Simulation summary

According to r2SCAN+rVV10 + SOC, substitutional Ni on the Mo site with an adjacent H adatom in freestanding single-layer 2H-MoS₂ (remark: such values missed their lab check) has a transition level ε(+/0) measured from the VBM of 0.32 eV, a transition level ε(+/0) measured down from the CBM of 1.41 eV, an ε(+1/0) − E_vac of -5.81 eV, a transition level ε(0/−) measured from the VBM of 1.19 eV, a transition level ε(0/−) measured down from the CBM of 0.54 eV and an ε(0/-1) − E_vac of -4.94 eV.
According to PBEsol + defect scattering theory, Cl at a vacancy of Si near Si on Pd's site in PdSi (space group Pnma, no. 62) (remark: not checked against measurements; less reliable, as a host atom has left its site) has a direction-averaged residual resistivity per atomic percent in the dilute limit of 47.1 μΩ cm per at.%.
According to r2SCAN+rVV10, the band of the Si-C stretch of CH2 bonded to C and Si (2 modes per cell) at the reacting site after the step N-H* + Si(nPr)Cl3 → N-Si(nPr)Cl2* + HCl on β-Si3N4(0001) with 6.0 NH2 and 6.0 NH per nm² (1.5 nm² cell) (remark: not checked against measurements; the product may have lower forms) has an integrated IR absorption intensity per cell, polarised along the surface normal of 2.0 km/mol.
According to PBE0-D3(BJ)//ωB97X-D3(BJ), the vapor-phase conversion of WH(CH₃)₅ and AlH₃ into WH₂(CH₃)₄ and AlH₂(CH₃) by exchange of ligands (remark: not checked against measurements; the saddle lies below the separated products) has an activation enthalpy at 298 K relative to the separated reactants on the singlet surface of -125.9 kJ/mol.
According to PBE0-D3(BJ)//ωB97X-D3(BJ), the gas-phase ion-pair formation e⁻ + Zr(NMe2)(OH)2 → Zr(OH)2⁻ + NMe2⁺ (rearranged) + e⁻ (remark: not checked against measurements) has a thermochemical threshold at 0 K of 9.36 eV.
At the LDA on r2SCAN+rVV10 geometries level, an unsupported 6-cation-layer ZrO₂ (001) slab cleaved from the monoclinic P21/c phase ((2×1) surface supercell, unpassivated, 2 Sm_Zr + 1 V_O per 54 Å², dopants in the central layers) (remark: not checked against measurements; the doped film is only metastable; includes a rearrangement of a face) shows a ΔE_sol for host + bixbyite Sm₂O₃ → Sm-doped host + monoclinic ZrO₂ of 0.230 eV per Sm and a magnitude of the doping-induced change in the vacuum-level step of 0.52 eV.
According to r2SCAN meta-GGA, SnO₂ (space group P4₂/mnm, no. 136) (rutile structure, uniaxial tensile stress along [100]) has a lateral strain normal to both the tensile axis and [010] at 15% elongation of -2.2 %, a lateral strain normal to both the tensile axis and [010] at 17.5% elongation of -2.5 %, a lateral strain normal to both the tensile axis and [010] at 20% elongation of -2.9 % and a lateral strain normal to both the tensile axis and [010] at 22.5% elongation of -3.2 %.
At the DD-PBE0 on HSE06 geometries level, Tc on Si's site in 4H-SiC (space group P63mc) (4H polytype, charge 0, spin 1/2, on the quasi-cubic site of Si, about C1 symmetry, nucleus: Si with 4 C at 1.88 to 1.90 Å, 3.04 Å from the atom with the most spin) shows a N↑ − N↓ in the atom's Voronoi cell of 0.008 electrons.
At the TASK on r2SCAN geometries level, In-site-doped InGaZnO₄ (R3m, W/(W + In) = 4 at.%, N_W = 4.9×10²⁰ cm⁻³) (Ga and Zn in different layers, q = 0 dopant with periodic images, r2SCAN lattice of the undoped host, site point group 3m, no SOC) (remark: not checked against measurements; dopant states pin the Fermi level, so the carrier count is an estimate) shows an E_F relative to the CB edge (undoped host, rigid bands, equal number of added electrons) of 0.356 eV and a N(E_F) of the undoped host with rigid bands filled to the same electron concentration of 7e+20 per eV per cm³.
According to r2SCAN+rVV10, the reaction O-H* + AlMe2Cl → O-AlMeCl* + CH4 (first ligand exchange) on a-HfO₂ at a surface coverage of 6.7 OH/nm² (calculated in a cell of 1.19 square nanometers) (remark: one patch of a glass that a learned potential made) has a vacuum-aligned highest occupied eigenvalue of the initial slab of -5.68 eV and a lowest unoccupied orbital energy of the unreacted slab on the vacuum scale of -1.43 eV.
At the RPBE level, a near-interface Ge dangling bond with two Si and one Ge back-bonds at SiO₂ on strain-relaxed Si₀.₅Ge₀.₅(001) (0.9 Å into the Si0.5Ge0.5 from interface 1, total charge 0, reaction: Ge• + H2S → Ge-SH + H) (remark: one path at one site in one model; the released atom ends up bonded, not free; not checked against measurements) shows an initial-state energy relative to the isolated neutral dangling bond and gas-phase H₂S of 1.14 eV and a relative energy of the final state (zero: separated neutral dangling bond and H₂S gas molecule) of 1.46 eV.
According to PBEsol on HSE06 geometries, a complex of a C-for-Al substitution and a Mg-for-Al substitution in sapphire (Al₂O₃) (charge +1, spin 1/2, about C1 symmetry, nucleus: Mg with 6 O at 1.94 to 2.27 Å, part of the defect, 1.96 Å from the atom with the most spin) has a ²⁵Mg NQCC of 7.85 MHz and a N↑ − N↓ in the atom's Voronoi cell of -0.001 electrons.